Compound	Symmetry	System	Functional	Result
Cd4SeTe3	Pc	S substituting for Te (site 2 of 3), 1 in 12	r2SCAN	calculated widest gap near the Fermi level 0.967 eV; calculated gap between filled and empty levels 0.967 eV
Ga3RhSn2Y3	-	(10-10)-oriented slab, thickness: approx. 12 Å, indexing: ordered cell, substitution: Ge for outermost Sn	PBEsol	density of states within about 0.2 eV of the Fermi level 0.370 states/eV per atom
AgCd4Pd4	No. 44	-	PBEsol	density of states within about 0.4 eV of the Fermi level 0.297 states/eV per atom; energy of mixing from Pd4Ag5 and Pd4Cd5 in the I4/mmm structure -29.99 meV/atom
NaLiSeO4	I-4	(100) surface, 13.2 Å film	PBEsol	surface energy 0.3 J/m2
CuIr2Zr	No. 123	neutral carbon interstitial defect, calculated in a cell of 32 atoms	PBEsol	density of states within about 0.4 eV of the Fermi level 0.436 states/eV per atom
AsC2PTiV3	No. 8	-	r2SCAN	density 5.849 g/cm³; mean distance to the nearest neighbour 2.172 Å; lattice constant a 23.00 Å; lattice constant b 3.112 Å; lattice constant c 5.397 Å; β of the conventional cell 103.6 °
Pt3Si	Pnma	-	optB88-vdW	density of states within about 0.4 eV of the Fermi level 0.330 states/eV per atom
PPd8Si2(110)	No. 12	thickness t = 3.9 Å	r2SCAN	surface energy 1.5 J/m2